Crystal; Symmetry; System; Functional; Remark; Result
Zn₃Ca₂Sr₂ (101̄1); No. 166; 8.9 Å film; GGA-PBEsol; -; density of states N(E) averaged over approximately E_F ± 0.2 eV 0.750 states/eV per atom
CoV₈; No. 139; -; GAM; -; density of states N(E) averaged over approximately E_F ± 0.2 eV 1.229 states/eV per atom
Zr2Pt2Ga; C2/c; (010) surface, 8.4 Å film; HSE12; -; density of states N(E) averaged over approximately E_F ± 0.2 eV 0.528 states/eV per atom
InCu₂Mg (110); No. 225; 11.1 Å film; MS-PBEl; -; density of states N(E) averaged over approximately E_F ± 0.2 eV 0.291 states/eV per atom
CuMg₅; -; (101̄0) slab, about 9 Å thick ({11-20} on the underlying hexagonal axes), with Zn for the outermost Mg; HSE; doubtful; density of states N(E) averaged over approximately E_F ± 0.2 eV 0.347 states/eV per atom
Ag3Cu2Al2; R3m; (11-20) surface, 5.6 Å film; r2SCAN+SOC; doubtful; density of states N(E) averaged over approximately E_F ± 0.2 eV 0.285 states/eV per atom
ZnCoMn₂; No. 99; -; r²SCAN; -; "density of states N(E) averaged over approximately E_F ± 0.2 eV 0.699 states/eV per atom; ⟨v_F⟩ 2.396 10⁵ m/s; spin polarization ratio near the Fermi energy 26.22 %; largest single-site spin moment (m_max) 2.997 μB"
Zn₂AgY₃Mg₃ (101̄0); No. 189; 19.4 Å film; r²SCAN; -; density of states N(E) averaged over approximately E_F ± 0.2 eV 0.914 states/eV per atom
ReUB₄ (010); No. 65; 4.6 Å film; LDA+SOC; -; density of states N(E) averaged over approximately E_F ± 0.2 eV 1.007 states/eV per atom
Ni₂Zr₂Sc (101); No. 127; 10.4 Å film; LDA; -; density of states N(E) averaged over approximately E_F ± 0.2 eV 1.113 states/eV per atom
Rh₈Ti; -; (110) slab, about 11 Å thick ({100} on the underlying cubic axes); BLYP; -; density of states N(E) averaged over approximately E_F ± 0.2 eV 1.388 states/eV per atom
NbCs₂Br₂I₄ (001); No. 12; 13.1 Å film; r²SCAN; -; density of states N(E) averaged over approximately E_F ± 0.2 eV 1.146 states/eV per atom
NiRu₂Y₃ (101); No. 123; 9.6 Å film; MVS; -; density of states N(E) averaged over approximately E_F ± 0.2 eV 0.706 states/eV per atom
Au₂CaSi₂; -; (100) slab, about 11 Å thick; GGA-PBEsol; -; density of states N(E) averaged over approximately E_F ± 0.2 eV 0.418 states/eV per atom
Zn2Al7; P-31m; -; r²SCAN; -; density of states N(E) averaged over approximately E_F ± 0.2 eV 0.325 states/eV per atom
GaZnZr₄ (101); No. 124; 8.2 Å film; GGA-PBEsol; -; density of states N(E) averaged over approximately E_F ± 0.2 eV 1.182 states/eV per atom